Computed values

At the DFT-r2SCAN level, vanadium hafnium niobium carbide (VHf<sub>2</sub>NbC<sub>4</sub>) (Pmmm) shows a d<sub>max</sub> from V to its first coordination shell of 2.239 Å. According to DFT-PBE, a 2D sheet of V<sub>2</sub>O<sub>5</sub> (vanadia) (+1.5% in-plane biaxial strain) (remark: doubtful: the result may have an error that comes from the set-up or the analysis) has a d<sub>max</sub> from V to its first coordination shell of 1.884 Å. At the DFT-r2SCAN level, vanadium niobium oxide (VNbO<sub>4</sub>) (Cmmm) ((001) plane strained biaxially by +1%) shows a d<sub>max</sub> from V to its first coordination shell of 2.058 Å and a lattice strain Δd/d<sub>0</sub> of the (001) planes of -2.631 %. At the DFT-PBE level, tantalum niobium vanadium oxide (TaNbV<sub>2</sub>O<sub>10</sub>) (Pm) ((100) plane strained biaxially by +0.5%) shows a d<sub>max</sub> from V to its first coordination shell of 1.988 Å and a lattice strain Δd/d<sub>0</sub> of the (100) planes of -0.136 %. According to DFT-r2SCAN, TiVGa<sub>5</sub> intermetallic (Pmc2<sub>1</sub>) ((010) plane strained biaxially by +1%) has a d<sub>max</sub> from V to its first coordination shell of 2.775 Å and a lattice strain Δd/d<sub>0</sub> of the (010) planes of -0.476 %. At the DFT-r2SCAN level, zirconium titanium vanadium silicide (Zr<sub>2</sub>TiVSi<sub>4</sub>) (Pmm2) (at 6 GPa) shows a d<sub>max</sub> from V to its first coordination shell of 2.522 Å and a (V − V<sub>0</sub>)/V<sub>0</sub> of -4.117 %. According to DFT-PBE, titanium vanadium oxide (Ti<sub>3</sub>VO<sub>8</sub>) (Cm) ((001) plane strained biaxially by -1%) has a d<sub>max</sub> from V to its first coordination shell of 1.665 Å and a lattice strain Δd/d<sub>0</sub> of the (001) planes of 0.950 %. According to DFT-PBEsol, CuV<sub>2</sub>O<sub>6</sub> (copper metavanadate) (P-1) ((010) plane strained biaxially by +1.5%) has a d<sub>max</sub> from V to its first coordination shell of 1.983 Å. According to DFT-r2SCAN, tantalum vanadium carbide (Ta<sub>2</sub>VC<sub>3</sub>) (Immm) ((001) plane strained biaxially by -1.2%) has a d<sub>max</sub> from V to its first coordination shell of 2.167 Å and a lattice strain Δd/d<sub>0</sub> of the (001) planes of 0.769 %. At the DFT-PBE level, VO2 (Pmc21) (+4.5% biaxial strain in the (001) plane) (remark: not the ground state) shows a d<sub>max</sub> from V to its first coordination shell of 2.096 Å and a lattice strain Δd/d<sub>0</sub> of the (001) planes of -5.465 %. According to DFT-PBEsol, hafnium vanadium oxide (HfVO<sub>4</sub>) (Cmmm) has a d<sub>max</sub> from V to its first coordination shell of 1.961 Å. At the DFT-r2SCAN level, HgV<sub>2</sub>P<sub>4</sub>O<sub>14</sub> (P-1) ((010) plane strained biaxially by -2%) shows a d<sub>max</sub> from V to its first coordination shell of 2.067 Å. At the DFT-r2SCAN level, vanadium tungsten silicide (VWSi<sub>4</sub>) (Cmmm) (uniaxial strain ∥ [100]: -1%) shows a d<sub>max</sub> from V to its first coordination shell of 2.591 Å and an average transverse strain of 0.121 %. According to DFT-PBEsol, tungsten titanium vanadium silicide (WTiV<sub>2</sub>Si<sub>4</sub>) (Pmm2) ((100) plane strained biaxially by -1.5%) has a d<sub>max</sub> from V to its first coordination shell of 3.081 Å and a lattice strain Δd/d<sub>0</sub> of the (100) planes of 1.943 %. At the DFT-r2SCAN level, titanium vanadium silicide (TiVSi<sub>2</sub>) (Pmm2) ((010) plane strained biaxially by +2.4%) shows a d<sub>max</sub> from V to its first coordination shell of 2.897 Å and a lattice strain Δd/d<sub>0</sub> of the (010) planes of -2.235 %. According to r2SCAN+D3(BJ), VOCl (vanadium(III) oxide chloride) (Pmmn) ((001) plane strained biaxially by +0.75%) has a d<sub>max</sub> from V to its first coordination shell of 2.372 Å and a lattice strain Δd/d<sub>0</sub> of the (001) planes of -0.756 %. According to DFT-PBEsol, Ti<sub>3</sub>VC<sub>2</sub>N<sub>2</sub> (Cm) ((001) plane strained biaxially by -2.4%) has a d<sub>max</sub> from V to its first coordination shell of 2.153 Å and a lattice strain Δd/d<sub>0</sub> of the (001) planes of 1.375 %. According to DFT-PBEsol, NbWV2O8 (Cmm2) has a d<sub>max</sub> from V to its first coordination shell of 2.116 Å. According to DFT-PBEsol, titanium vanadium oxide (TiV<sub>3</sub>O<sub>8</sub>) (P2/m) ((001) plane strained biaxially by -0.75%) has a d<sub>max</sub> from V to its first coordination shell of 1.962 Å and a lattice strain Δd/d<sub>0</sub> of the (001) planes of 0.914 %. At the DFT-r2SCAN level, Hf2V2Si3Ge (Pm) (+2.4% biaxial strain in the (001) plane) shows a d<sub>max</sub> from V to its first coordination shell of 2.926 Å and a lattice strain Δd/d<sub>0</sub> of the (001) planes of -2.369 %. At the DFT-r2SCAN level, tantalum niobium vanadium oxide (Ta<sub>2</sub>NbVO<sub>10</sub>) (Pm) ((001) plane strained biaxially by -1.6%) shows a d<sub>max</sub> from V to its first coordination shell of 2.058 Å and a lattice strain Δd/d<sub>0</sub> of the (001) planes of 1.389 %. According to DFT-PBE, β-lithium orthovanadate has a d<sub>max</sub> from V to its first coordination shell of 1.733 Å. At the DFT-r2SCAN level, Ta3VO10 (Pm) (+1% uniaxial strain along [100]) shows a d<sub>max</sub> from V to its first coordination shell of 1.752 Å and an average transverse strain of -0.202 %. At the DFT-r2SCAN level, molybdenum vanadium oxide (MoV<sub>3</sub>O<sub>8</sub>) (C2/m) ((001) plane strained biaxially by +1.5%) shows a d<sub>max</sub> from V to its first coordination shell of 1.998 Å and a lattice strain Δd/d<sub>0</sub> of the (001) planes of -1.799 %. At the DFT-PBE level, V2RuCoSi2 (Pmn21) shows a d<sub>max</sub> from V to its first coordination shell of 2.876 Å. At the PBE+D3(BJ) level, vanadium tin sulfide (VSnS<sub>4</sub>) (P2/m) ((100) plane strained biaxially by -0.75%) (remark: not the ground state) shows a d<sub>max</sub> from V to its first coordination shell of 2.387 Å and a lattice strain Δd/d<sub>0</sub> of the (100) planes of 0.747 %. According to DFT-r2SCAN, TiTaWVC<sub>2</sub> (Pm) (uniaxial strain ∥ [100]: +1.5%) has a d<sub>max</sub> from V to its first coordination shell of 2.111 Å and an average transverse strain of -0.315 %. According to DFT-PBEsol, V<sub>3</sub>Mn<sub>3</sub>Sn<sub>2</sub> intermetallic (Pm) (at 5 GPa) has a d<sub>max</sub> from V to its first coordination shell of 3.084 Å and a (V − V<sub>0</sub>)/V<sub>0</sub> of -3.287 %.